* CsCl-type AlCo: DFT (PBE) (remark: doubtful) cell length a 2.852 Å, density 6.151 g/cm3, average distance from each atom to its closest neighbor 2.470 Å, mean separation ⟨d⟩ between aluminum and its 8 closest neighbors 2.470 Å [experiment: a = 2.855 Å (CsCl type), density 6.04 g/cm³ (cubic, theoretical density)]
* AlBSb2 (R3m, #160), Pb dopant on an Al site, substitution level 1/7: DFT (PBEsol) cell length a 4.012 Å, c-axis lattice parameter 20.56 Å, mean dopant–neighbour distance over the 4 closest atoms 2.820 Å, atomic volume change ΔΩ/Ω_0 1.850 %
* manganese ditelluride (MnTe2) (Pa-3, #205): DFT (PBEsol) (remark: not the ground state) cell length a 6.290 Å
* Mg-Al compound MgAl (R-3m, #166): DFT (PBEsol) cell length a 3.010 Å, c-axis lattice parameter 14.62 Å, density 2.228 g/cm3, average distance from each atom to its closest neighbor 2.993 Å, minimum interatomic distance 2.993 Å